{"compound": "Ga₄ZnAu", "space_group": "P222", "method": "DFT (r2SCAN)", "colour CIELAB (L*)": 92, "colour CIELAB (a*)": 0.00, "colour CIELAB (b*)": 0.00, "colour CIELAB (C*)": 0.00}
{"compound": "Mg₆Y₂La", "space_group": "P6/mmm", "method": "DFT (r2SCAN)", "colour CIELAB (L*)": 85, "colour CIELAB (a*)": 0.00, "colour CIELAB (b*)": 2, "colour CIELAB (C*)": 2}
{"compound": "ZnP", "space_group": "P-1", "method": "DFT (r2SCAN)", "colour CIELAB (L*)": 67, "colour CIELAB (a*)": 1, "colour CIELAB (b*)": -4, "colour CIELAB (C*)": 4}
{"compound": "ordered MgIn₀.₅Al₀.₅", "space_group": "I4/mmm", "method": "DFT (r2SCAN)", "colour CIELAB (L*)": 93, "colour CIELAB (a*)": 0.00, "colour CIELAB (b*)": -2, "colour CIELAB (C*)": 2}
{"compound": "Zn₃Sr₃Ge₂", "space_group": "Cmcm", "method": "DFT (r2SCAN)", "colour CIELAB (L*)": 75, "colour CIELAB (a*)": -2, "colour CIELAB (b*)": 3, "colour CIELAB (C*)": 3}
{"compound": "GdPt3", "space_group": "Pm-3m", "method": "DFT (r2SCAN)", "colour CIELAB (L*)": 80, "colour CIELAB (a*)": -5, "colour CIELAB (b*)": -7, "colour CIELAB (C*)": 9}
{"compound": "BaLaPd8B2", "space_group": "P6/mmm", "method": "DFT (r2SCAN)", "colour CIELAB (L*)": 78, "colour CIELAB (a*)": -2, "colour CIELAB (b*)": 3, "colour CIELAB (C*)": 3}
{"compound": "Y₂LaCa", "space_group": "R3m", "method": "DFT (r2SCAN)", "colour CIELAB (L*)": 81, "colour CIELAB (a*)": -1, "colour CIELAB (b*)": -2, "colour CIELAB (C*)": 2}